LAK on r²SCAN geometries gives an O atom (bonded to 1 In, 1 Ga and 1 Zn at 1.82 to 2.05 Å) in InGaZnO4 (amorphous, low density, 4.75 g/cm³) (defect-free, melt-quenched sample 6) (remark: such values missed their lab check; a learned potential made the glass) a ¹⁷O NMR quadrupolar coupling parameter C_Q of 3.90 MHz.